| formula | symmetry | theory | electrons per atom (filled shells, Y 4d) | band centre from the Fermi level (filled shells, Y 4d) [eV] | electrons per atom (filled shells, Pd 4d) | band centre from the Fermi level (filled shells, Pd 4d) [eV] | electrons per atom (filled shells, Zn 3d) | band centre from the Fermi level (filled shells, Zn 3d) [eV] |
|---|---|---|---|---|---|---|---|---|
| Y3Pd3Zn | Cmcm | r2SCAN | 2.0 | -2.30 | 9.3 | -3.56 | 10 | -7.47 |